Computed values

NaLi4NBr2 in R-3m, (11-20) facet, film thickness 3.8 Å
functional: DFT (LDA)
remark: doubtful: it includes the strain energy of another functional's geometry
γ_surf: 0.34 J m⁻²

Li2AcBS4 in I-42m, (100) facet, film thickness 6.3 Å
functional: r2SCAN+D3(BJ)-ATM
γ_surf: 0.92 J m⁻²

Mn-Ir-Ni compound MnIr2Ni6 in P-1, (001) facet, film thickness 5.4 Å
functional: r2SCAN+rVV10
remark: not the ground state; doubtful: it includes the strain energy of another functional's geometry
γ_surf: 2.83 J m⁻²

HfTiSi (hafnium titanium silicide) in P4/nmm, (101) facet, film thickness 9.9 Å
functional: r2SCAN+SOC
γ_surf: 2.71 J m⁻²